Simulation summary

We ran DD-PBE0 on HSE06 geometries on a vacancy–B defect pair (V_C–B_C) in 3C-silicon carbide (3C polytype, charge 0, spin 1/2, about Cs symmetry, nucleus: C with 4 Si at 1.87 to 1.88 Å, 1.87 Å from the atom with the most spin, mean of 2 alike) and found that its isotropic HFCC for ¹³C is 17.8 MHz, its b(¹³C) (where A∥ = a + 2b) is 3.44 MHz and its spin-up minus spin-down electron count in the atom's Voronoi cell is 0.035 electrons.

When a substitutional Sc dopant in cubic carbon (No. 227) (charge 0, spin 1/2, about Cs symmetry, nucleus: C with 3 C at 1.46 to 1.51 Å and 1 Sc at 1.86 Å, with the most spin, mean of 2 alike) is calculated with HSE06 hybrid DFT, the isotropic HFCC for ¹³C is 46.7 MHz, the b(¹³C) (where A∥ = a + 2b) is 40.3 MHz, the spin-up minus spin-down electron count in the atom's Voronoi cell is 0.312 electrons, the l = 0 projected spin population in the atom's PAW sphere is 0.013 electrons and the p-orbital spin population in the atom's PAW sphere is 0.216 electrons.